PBEsol ΔSCF on r²SCAN geometries run on zinc blende AlAs (space group F-43m, no. 216), V_Al–V_As center, charge 0, atom: As with 3 Al at 2.40 to 2.43 Å, 2.2 Å from the defect (remark: such values missed their lab check; one k-point can split like atoms by about 0.3 eV) finished: As 3d XPS chemical shift relative to the defect-free host = -0.86 eV
r²SCAN on HSE06 geometries run on corundum (Al2O3), Ca_Al–Cu_i center, charge -1, spin 1/2, about C3 symmetry, nucleus: Ca with 9 O at 2.04 to 2.80 Å, part of the defect, 2.7 Å from the atom with the most spin (remark: this charge is never the stable one) finished: quadrupole coupling constant e²qQ/h of ⁴³Ca = -8.76 MHz, net spin within the atom's Voronoi cell = 0.000 electrons
DD-PBE0 on HSE06 geometries run on baddeleyite-type HfO2, S_O–W_Hf center, charge +1, spin 1/2, on the O site with 4 Hf at a mean 2.20 Å, about C1 symmetry, nucleus: Hf with 7 O at 2.03 to 2.24 Å, 3.23 Å from the atom with the most spin finished: net spin within the atom's Voronoi cell = 0.000 electrons
r²SCAN on HSE06 geometries run on hexagonal La2O3 (space group P-3m1), N on O's site next to Y on La's site, charge 0, spin 1/2, on the O site with 6 La at a mean 2.73 Å, about Cs symmetry, nucleus: N with 1 Y at 2.69 Å, 5 La at 2.71 to 2.87 Å and 2 O at 3.05 Å, part of the defect and with the most spin (remark: in a test radical the isotropic part was over 25% off the all-electron value) finished: ¹⁴N isotropic hyperfine coupling constant = 38.2 MHz, ¹⁴N dipolar HFCC A_dip (A∥ = A_iso + 2A_dip) = 36.0 MHz
ωB97M(2) with measured sublimation enthalpies run on reaction Ru(cymene)(chd)(g) + 43/3 O3(g) → Ru(s) + 16 CO2(g) + 11 H2O(g), chd: 1,3-cyclohexadiene, cymene: p-cymene (remark: the same calculation in ωB97M-V missed its lab check) finished: reaction enthalpy at 298 K = -118.51 eV
LAK on r²SCAN geometries run on Ga2O3 in the amorphous phase, O atom (bonded to 3 Ga at 1.82 to 1.89 Å), defect-free, melt-quenched sample 7 (remark: such values missed their lab check; a learned potential made the glass) finished: NQCC C_Q for ¹⁷O = 5.10 MHz
rev-vdW-DF2 run on subsurface O interstitial in RuAl(110) (Al/Ru termination), least tightly bound of 8 adsorbed O per cell (10.5 per nm²), incorporated at its most favorable site 2.15 to 4.3 Å into the slab, with the others kept on the surface finished: vertical position of O above the clean surface's outermost atoms = -4.09 Å, O–Al NN distance = 1.81 Å, O–Ru NN distance = 2.17 Å, distance from O to its nearest O neighbor in the adlayer = 5.53 Å, Bader charge of the oxygen atom = -1.40 e
r²SCAN run on amorphous 1:4:1 indium-gallium-zinc oxide, O atom (bonded to 1 In and 2 Ga; to 2 In and 2 Ga without the defect; 2.19 Å from the defect) at an O vacancy (charge +2; the missing O was bonded to 2 Ga and 1 Zn; nearest metals Ga at 2.0 Å, Ga at 2.3 Å, Ga at 2.6 Å, Zn at 2.7 Å and In at 3.4 Å) (remark: not checked against measurements; a learned potential made the glass; includes a lasting rearrangement of the glass; without the cell's charged background, about 0.2 eV higher per unit of positive charge; with the core hole its sign may differ) finished: initial-state O 1s binding energy relative to the average for oxygen in the defect-free film = 0.63 eV, initial-state ΔBE(O 1s) vs. the same atom without the defect = 0.33 eV
HSE run on wurtzite AlN, Hf_Al–Hf_Al center, charge -1, spin 1/2, about Cs symmetry, nucleus: Al with 4 N at 1.83 to 1.91 Å, 3.01 Å from the atom with the most spin (remark: the isotropic part lacks core polarization) finished: principal ²⁷Al hyperfine coupling of smallest magnitude = 7.45 MHz, ²⁷Al principal hyperfine constant Aii (middle in magnitude) = 8.48 MHz, aluminum-27 A-tensor principal value with the largest magnitude = 12.4 MHz
B3LYP-D4/C-PCM run on reaction of Si(OH)2F–OSiH3 (model compound for SiO2) with H3PO4 and the H3O⁺ ion that cleaves the Si–O linkage in water, 3 extra explicit H2O, [preassociated etchant] = 1 M, associative mechanism (remark: this method missed its lab check) finished: ΔG at 25 °C from the lower to the upper of the two points defining the ωB97M-V barrier = 60.3 kJ mol⁻¹
transition-state theory on RPBE with PBEsol's prefactor run on a single Ti adatom at a close-packed step of Rh(100) (remark: the same calculation in r2SCAN+rVV10 missed its lab check on barriers) finished: jump rate per path parallel to the step at its foot, 25 °C = 79 s⁻¹, jump rate per path parallel to the step at its foot, 100 °C = 12000 s⁻¹, jump rate per path parallel to the step at its foot, 250 °C = 3.8e+06 s⁻¹, jump rate per path parallel to the step at its foot, 400 °C = 9.2e+07 s⁻¹
HSE06 on r²SCAN geometries run on Si (space group Fd-3m, no. 227), Be dopant on the Si lattice site at the Shockley partial with 90° between its line and Burgers vector, Burgers vector 1/6⟨112⟩, line along ⟨110⟩, glide plane (111), core structure: glide set, with the single-period reconstruction, one defect per 15.4 Å of line (remark: the same calculation in r2SCAN missed its lab check; the clean core has a lower form, which was corrected for) finished: defect–dislocation binding energy at midgap EF, q = 0 at the core and q = -2 in the bulk, positive for attraction = 0.79 eV, binding energy to the dislocation in charge state 0 (positive = attractive) = 1.43 eV, binding energy to the dislocation in charge state -1 (positive = attractive) = 0.85 eV, binding energy to the dislocation in charge state -2 (positive = attractive) = 0.28 eV
HSE run on interstitial O near the interface of SiO2 on the polar faces of 4H-SiC, 0.6 Å into the amorphous SiO2 from interface 2, the C face, (000-1), of 4H-SiC against SiO2, bonded to 1 C + 2 Si at charge +2, bonded to 2 Si at charge -2, Fermi level at the VBM of 4H-SiC, against O2 molecules (remark: one site in one model; not checked against measurements) finished: formation energy (q = +1) = -1.26 eV, formation energy (q = 0) = -2.20 eV, formation energy (q = -1) = 0.93 eV, formation energy (q = -2) = 3.64 eV
r²SCAN+rVV10 run on a shorted capacitor of polar (Pca21) Hf0.5Zr0.5O2 (001) between Ta-ended TaC(111) electrodes, 8 cation planes thick, ordered alloy, rock-salt TaC strained to fit the film, abrupt single-domain model, polarization counted from cubic fluorite, polarized from bottom to top, with one O moved from the film's outermost layer into the electrode at the bottom interface, one per 79 Å², neutral cell (remark: this method missed its lab check) finished: energy to transfer that O atom into the electrode = 7.19 eV
PBEsol + Landauer transport run on Mn impurity in a Σ3 [1-10](112) symmetric tilt boundary of FCC Ir, replacing Ir, 1.38 solute atoms per nm² (remark: the same calculation in r2SCAN missed its lab check on pure metals' clean boundaries; what a magnetic solute adds depends strongly on the functional; may not be converged) finished: spin-up specific resistance = 1.17 fΩ m², spin-down specific resistance = 1.27 fΩ m²
ωB97M-V/C-PCM//B3LYP-D4 run on HF attack on a SiH2(GeH3)-GeH3 cluster representing SiGe with Si–Ge bond rupture in aqueous medium, 1 extra explicit H2O, etchant concentration 1 mol/L, stepwise via adduct (remark: this method missed its lab check) finished: ΔG(separated reactants → reactant complex) at 25 °C = 38.2 kJ mol⁻¹, free energy ΔG of the reaction intermediate referenced to infinitely separated reactants (adduct, 25 °C) = 158.2 kJ mol⁻¹, free-energy change from the separated reactants to the second transition state (Si–Ge bond scission accompanied by hydrogen transfer) at 25 °C = 161.7 kJ mol⁻¹
optB86b-vdW on r²SCAN geometries run on ZrB2 (space group P6/mmm, no. 191), Be diffusion via vacancies, Zr sublattice, paired with V_Zr, rich limits at the elemental references or the onset of spontaneous vacancy formation, other compounds not considered (remark: the same calculation in r2SCAN missed its lab check; may not be converged with the cell's size; an upper bound; diffusion in real samples may be far faster) finished: Q with thermal equilibrium vacancies (Zr-rich limit) = 9.66 eV, Q with thermal equilibrium vacancies (B-rich limit) = 6.50 eV
PBE0-D3(BJ) on r²SCAN+rVV10 geometries run on amorphous ZrSiO4, one Ne atom, at one cell's lowest site, centred 2.48 Å from the nearest atom of the undisturbed glass, closest contact Ne to O 2.60 Å (remark: not checked against measurements; a learned potential made the glass) finished: insertion energy (from the gas phase, negative when bound) = 0.08 eV
PBEsol on r²SCAN geometries run on NbSi2 (space group P6222), Ir on Nb's site (remark: not checked against measurements) finished: solution energy of Ir relative to bulk Ir and bulk Nb = 1.19 eV
HSE run on monoclinic ZrO2 (space group P21/c), N on O's site next to N on O's site, charge +3, spin 1/2, on the O site with 3 Zr at a mean 2.09 Å and the O site with 3 Zr at a mean 2.09 Å, about C1 symmetry, nucleus: O with 4 Zr at 2.13 to 2.33 Å, 2.83 Å from the atom with the most spin finished: Fermi contact hyperfine coupling a_iso of ¹⁷O = -2.42 MHz, anisotropic ¹⁷O hyperfine coupling constant b (A∥ = a + 2b) = -2.32 MHz, e²qQ/h for ¹⁷O = 0.85 MHz, asymmetry parameter of the electric-field-gradient (EFG) tensor = 0.16, net spin within the atom's Voronoi cell = 0.015 electrons, p-orbital spin population in the atom's PAW sphere = 0.009 electrons
PBE0-D3(BJ)//ωB97X-D3(BJ) run on gas-phase dissociative electron attachment e⁻ + Co(CO)(NO)(py) → Co(CO)(py)⁻ + NO, py: pyridine (remark: not checked against measurements; a ground state's spin is unsure) finished: thermodynamic energy threshold E_thr at 0 K = 1.01 eV
r²SCAN+rVV10//rev-vdW-DF2 run on Al(dmap)(CH3)2 adsorbed on Al-terminated θ-CuAl2(001) precovered with 3.3 dmap per nm², 1.83 nm² cell, dmap: 1-dimethylamino-2-propoxide (remark: the same calculation in rev-vdW-DF2 missed its lab check on clean surfaces; it binds differently on the clean surface) finished: ΔE_ads relative to the clean surface (positive = weaker adsorption) = 1.16 eV
r²SCAN run on zinc blende GaAs (space group F-43m, no. 216), N_i, energetically preferred configuration in each charge state finished: relaxation volume in charge state 0 = 11.3 Å3, min. slope of formation energy vs. (001) biaxial tensile strain across orientational variants of the defect, charge 0 = -121 meV/%, (dE_f/dε_∥)_max over orientations, (001) biaxial strain, tension positive, q = 0 = 65 meV/%, lowest slope of formation energy vs. tensile strain among defect orientations, uniaxial stress along [110], charge 0 = -59 meV/%, dE_f/dε for uniaxial stress ∥ [110] (ε > 0 in tension, q = 0, max. over orientations) = 81 meV/%
PBE0-D3(BJ)/SMD//B3LYP-D4 with no outer waters and a literature proton hydration energy run on the aqueous equilibrium [Ba(C2H3O2)(H2O)8]⁺ ⇌ [Ba(C2H3O2)(OH)(H2O)4] + 3 H2O + H⁺, ligand, in any protonation state: acetate (remark: the same calculation in ωB97M-V/SMD missed its lab check; the method's mean absolute error on like measurements is 4.1 log units) finished: ionisation constant pKa at 25 °C = 17.3